Computed values

SrAl<sub>2</sub>GeO<sub>6</sub> in C2/c, No. 15, La<sub>Sr</sub>, defect formation energy minimized over growth conditions; r²SCAN with HSE06 band edges (remark: further charges may be stable); formation energy with Fermi level in mid gap: -0.17 eV
CaP<sub>4</sub> in P2<sub>1</sub>/c, No. 14, (001) face, terminated by a half-occupied layer of Ca over P; r2SCAN; outer atoms move out from slab middle (Ca): -0.79 Å